Crystal; Case; Theory; Remark; net GPC (Ni, 400 °C) [atoms/nm²]; net GPC (Si, 400 °C) [atoms/nm²]
thermal ALD of NiSi with consecutive NiCl2, SiH4 and H2 exposures on Ni/Si-terminated NiSi(010), axis setting b < a < c; doses: 10 Pa for 2 s then 100 Pa for 10 s then 100 Pa for 10 s, with 5 s purges; a mean-field microkinetic model on optB88-vdW//rev-vdW-DF2 (worse than guessing on published processes); "this model missed its lab check; growth may be false or begin too cold, as the functionals may put it too far downhill; growth from the precursor alone may be false; some by-products' volatility is assumed; saturation is unsure, as dense layers rebuild the surface; unlimited, CVD-like growth from an endless supply of gas, off the film's composition; the amount may depend on the film's assumed reach"; 44; 87